Simulation summary

[PW91] ordered Cd0.5Zn0.5Cl2, nanosheet, ε_biax = +3% in plane: valence band maximum below the vacuum level = 8.05 eV
[GGA-PBEsol] tin platinum selenide (SnPtSe4), nanosheet, ε_biax = +1.5% in plane: valence band maximum below the vacuum level = 5.63 eV
[GGA-PBE] Sc2SeTe2, nanosheet, uniaxially strained in-plane by -1.2%, normal to a shortest lattice vector (remark: doubtful): valence band maximum below the vacuum level = 5.33 eV
[r²SCAN] Sn2SSe3, sheet (remark: doubtful): valence band maximum below the vacuum level = 6.37 eV
[HSE06@PBE] ordered W0.5Mo0.5Se2, nanosheet, ε_biax = +1.2% in plane (remark: doubtful: the step to a band edge, which was taken from another method's bands, may not hold here): valence band maximum below the vacuum level = 5.39 eV
[GGA-PBEsol] tungsten sulfide (WS2), nanosheet, ε_biax = +1% in plane: valence band maximum below the vacuum level = 5.78 eV
[PW91] ordered W0.5Mo0.5S2, nanosheet: valence band maximum below the vacuum level = 5.94 eV
[r²SCAN+D4] BiSbTe3, nanosheet, ε_biax = +3% in plane (remark: doubtful): valence band maximum below the vacuum level = 5.47 eV
[r²SCAN+D4] InGaSSe, nanosheet (remark: doubtful): valence band maximum below the vacuum level = 6.05 eV
[r²SCAN+SOC] BiSbS3, sheet, on the lattice of BiSbSe3 (remark: doubtful): valence band maximum below the vacuum level = 6.33 eV
[HSE06@PBE] Al4N3Cl3, nanosheet (remark: doubtful): valence band maximum below the vacuum level = 7.16 eV
[r²SCAN+rVV10] Hf4N4Cl3Br, nanosheet (remark: doubtful): valence band maximum below the vacuum level = 6.45 eV